PbSi3C4 (Pmm2, No. 25), neutral C vacancy defect (VC) (next to 2 Si), 32-atom supercell, referenced to the pure elements; PET-OMat-S+D3(BJ) (machine-learned potential); formation energy 0.28 eV
SrCoNiAs2 (I-4m2, No. 119), (100) facet, 8.1 Å slab; GGA-PBE; average nearest-neighbour interatomic distance 2.470 Å; film thickness (nucleus to nucleus) 6.681 Å; shortest interatomic distance 2.252 Å
Ti2CuAl (Pmmm, No. 47); SevenNet-l3i5 (machine-learned potential); Hill-averaged shear modulus GH 37.74 GPa; polycrystalline Young's modulus (Hill) 102.5 GPa; Voigt-Reuss-Hill Poisson ratio ν_VRH 0.358; longitudinal sound velocity vl (polycrystalline) 5.783 km/s; aggregate shear-wave velocity VS 2.718 km/s; elastic-constant Debye temperature TD 368.2 K
LaSi2TaO8 (I-4m2, No. 119); GGA-PBEsol; mh* (harmonic average over directions) 1.230 m_0; Hill-averaged shear modulus GH 72.91 GPa; polycrystalline Young's modulus (Hill) 193.8 GPa; C11 349.8 GPa; C12 49.05 GPa
FeCoNi (P3m1, No. 156); EAM (force field); volume 11.2 Å³/atom
Fe2Ni2AsP (R-3m, No. 166), (11-20) facet, 7.4 Å slab; GGA-PBEsol; average nearest-neighbour interatomic distance 2.225 Å; film thickness (nucleus to nucleus) 6.312 Å; shortest interatomic distance 2.163 Å
Ga3Al4P2As5 (Cm, No. 8); revPBE (remark: doubtful: it includes the strain energy of another functional's geometry); formation energy per atom -0.44 eV per atom
Y2Ga4ScAlN8 (P3m1); GGA-PBEsol; mh* (harmonic average over directions) 1.069 m_0
Ru2Ir (P-3m1), (0001) surface, 13.2 Å film; optB88-vdW; work function Φ 5.43 eV
ZrTi2N3 (P-3m1, No. 164), Zr-site Mo (MoZr), sublattice concentration 1/4; GGA-PBEsol; substitutional energy 2.75 eV
GeSb2Te4 (R3m, No. 160); DFT-LDA; calculated energy band gap 0.23 eV
ScNi2Al3 (P-3m1); GGA-PBEsol; formation energy per atom -0.54 eV per atom
stannite Cu2ZnSnS4; DFT-LDA; calculated energy gap between occupied and unoccupied states 0.000 eV
Sc2AsPO8 (I-4m2, No. 119); GGA-PBE; bulk modulus B 142 GPa
Hf2Au (I4/mmm), (110) surface, 6.8 Å film; PET-MAD-S 1.6 (machine-learned potential); surface energy σ 2.11 J/m2
Cs4NF (C2/m, No. 12), (010) facet, 6.8 Å slab; GGA-PBE; work function Φ 2.04 eV